Computed values

| formula | space group | functional | remark | max. atomic moment [μ_B] | volume magnetization μ_0M [T] | abs((N_↑ − N_↓)/(N_↑ + N_↓)) at E_F [%] | energy of the lowest non-ferromagnetic order relative to the ferromagnetic state [meV per magnetic atom] |
|---|---|---|---|---|---|---|---|
| orthorhombic PdLa4Si3 | No. 25 | r2SCAN | the magnetic order is undecided | 0.15 | 0.00 | 33 | 1 |